First-principles data

Within DFT-LDA, GaAl3P2As2 (I4/mmm, No. 139) (remark: doubtful: it includes the strain energy of another functional's geometry) is found to have an excess enthalpy over a mechanical mixture of P4/mmm Al2PAs and P4/mmm Ga2PAs of 11.08 meV/atom.

Within WC, GaAlPAs (I-4m2, No. 119) (remark: doubtful: it includes the strain energy of another functional's geometry) is found to have an excess enthalpy over a mechanical mixture of P4/mmm Al2PAs and P4/mmm Ga2PAs of 9.778 meV/atom.